Calculated properties

ordered Hg0.5Zn0.5Se (Cm, No. 8), at 300 K / r2SCAN+rVV10 / phonon frequency below which 50% of the heat is carried for a grain size of 100 nm: 58 cm⁻¹ / phonon frequency below which 90% of the heat is carried for a grain size of 100 nm: 102 cm⁻¹
MgHg2Te3 (Cc, No. 9), at 300 K / r2SCAN+rVV10 / phonon frequency below which 50% of the heat is carried for a grain size of 100 nm: 21 cm⁻¹ / phonon frequency below which 90% of the heat is carried for a grain size of 100 nm: 68 cm⁻¹
BiInS (C2/m), at 300 K / r2SCAN+rVV10 / phonon frequency below which 50% of the heat is carried for a grain size of 100 nm: 34 cm⁻¹ / phonon frequency below which 90% of the heat is carried for a grain size of 100 nm: 93 cm⁻¹
CsZr2(PO4)3 (R-3c), at 300 K / r2SCAN / phonon frequency below which 50% of the heat is carried for a grain size of 100 nm: 96 cm⁻¹ / phonon frequency below which 90% of the heat is carried for a grain size of 100 nm: 250 cm⁻¹
β-HfNBr (R-3m), at 300 K / r2SCAN+rVV10 / phonon frequency below which 50% of the heat is carried for a grain size of 100 nm: 96 cm⁻¹ / phonon frequency below which 90% of the heat is carried for a grain size of 100 nm: 172 cm⁻¹
ZnTiTeO6 (P-31c, No. 163), at 600 K / r2SCAN / phonon frequency below which 50% of the heat is carried for a grain size of 100 nm: 85 cm⁻¹ / phonon frequency below which 90% of the heat is carried for a grain size of 100 nm: 403 cm⁻¹
SrLaMgTaO6 (Pc, No. 7), at 600 K / r2SCAN / phonon frequency below which 50% of the heat is carried for a grain size of 100 nm: 58 cm⁻¹ / phonon frequency below which 90% of the heat is carried for a grain size of 100 nm: 345 cm⁻¹
FeSbS (P21/c), at 600 K / r2SCAN / phonon frequency below which 50% of the heat is carried for a grain size of 100 nm: 86 cm⁻¹ / phonon frequency below which 90% of the heat is carried for a grain size of 100 nm: 172 cm⁻¹
pyrite-type MnS2, at 600 K / r2SCAN / phonon frequency below which 50% of the heat is carried for a grain size of 100 nm: 75 cm⁻¹ / phonon frequency below which 90% of the heat is carried for a grain size of 100 nm: 169 cm⁻¹
B2SO6 (Ibam), at 600 K / r2SCAN / phonon frequency below which 50% of the heat is carried for a grain size of 100 nm: 153 cm⁻¹ / phonon frequency below which 90% of the heat is carried for a grain size of 100 nm: 624 cm⁻¹
IrS4 (P2_1/c, No. 14), at 300 K / r2SCAN+rVV10 / phonon frequency below which 50% of the heat is carried for a grain size of 100 nm: 62 cm⁻¹ / phonon frequency below which 90% of the heat is carried for a grain size of 100 nm: 124 cm⁻¹
LaY2TaO7 (Cmcm, No. 63), at 300 K / r2SCAN / phonon frequency below which 50% of the heat is carried for a grain size of 100 nm: 82 cm⁻¹ / phonon frequency below which 90% of the heat is carried for a grain size of 100 nm: 294 cm⁻¹
HfZrO4 (P21/c), at 300 K / r2SCAN / phonon frequency below which 50% of the heat is carried for a grain size of 100 nm: 112 cm⁻¹ / phonon frequency below which 90% of the heat is carried for a grain size of 100 nm: 285 cm⁻¹
A-type Lu2O3 (P-3m1, No. 164), at 300 K / r2SCAN / phonon frequency below which 50% of the heat is carried for a grain size of 100 nm: 89 cm⁻¹ / phonon frequency below which 90% of the heat is carried for a grain size of 100 nm: 405 cm⁻¹
MgSb2F12 (C2, No. 5), at 300 K / r2SCAN+rVV10 / phonon frequency below which 50% of the heat is carried for a grain size of 100 nm: 55 cm⁻¹ / phonon frequency below which 90% of the heat is carried for a grain size of 100 nm: 214 cm⁻¹
Cs2Se3 (Cmc2_1, No. 36), at 300 K / r2SCAN+rVV10 / phonon frequency below which 50% of the heat is carried for a grain size of 100 nm: 24 cm⁻¹ / phonon frequency below which 90% of the heat is carried for a grain size of 100 nm: 48 cm⁻¹
AsPO5 (P2_12_12_1, No. 19), at 300 K / r2SCAN / phonon frequency below which 50% of the heat is carried for a grain size of 100 nm: 112 cm⁻¹ / phonon frequency below which 90% of the heat is carried for a grain size of 100 nm: 261 cm⁻¹
InSiS3 (C2/m, No. 12), at 600 K / r2SCAN+rVV10 / phonon frequency below which 50% of the heat is carried for a grain size of 100 nm: 95 cm⁻¹ / phonon frequency below which 90% of the heat is carried for a grain size of 100 nm: 421 cm⁻¹
CuGeO3 (C2/m, No. 12), at 300 K / r2SCAN+rVV10 / phonon frequency below which 50% of the heat is carried for a grain size of 100 nm: 106 cm⁻¹ / phonon frequency below which 90% of the heat is carried for a grain size of 100 nm: 250 cm⁻¹
La2WN4 (Fddd, No. 70), at 300 K / r2SCAN / phonon frequency below which 50% of the heat is carried for a grain size of 100 nm: 67 cm⁻¹ / phonon frequency below which 90% of the heat is carried for a grain size of 100 nm: 184 cm⁻¹
Gd5O4(SeO3)2Br3 (C2/m, No. 12), at 300 K / r2SCAN / phonon frequency below which 50% of the heat is carried for a grain size of 100 nm: 58 cm⁻¹ / phonon frequency below which 90% of the heat is carried for a grain size of 100 nm: 463 cm⁻¹
Mn2PtS6 (C2/m, No. 12), at 300 K / r2SCAN+rVV10 / phonon frequency below which 50% of the heat is carried for a grain size of 100 nm: 92 cm⁻¹ / phonon frequency below which 90% of the heat is carried for a grain size of 100 nm: 162 cm⁻¹
CaMo2O4 (Fd-3m), at 300 K / r2SCAN+U / phonon frequency below which 50% of the heat is carried for a grain size of 100 nm: 83 cm⁻¹ / phonon frequency below which 90% of the heat is carried for a grain size of 100 nm: 207 cm⁻¹
perovskite KCuF3 (I4/mcm, No. 140), at 300 K / r2SCAN / phonon frequency below which 50% of the heat is carried for a grain size of 100 nm: 82 cm⁻¹ / phonon frequency below which 90% of the heat is carried for a grain size of 100 nm: 315 cm⁻¹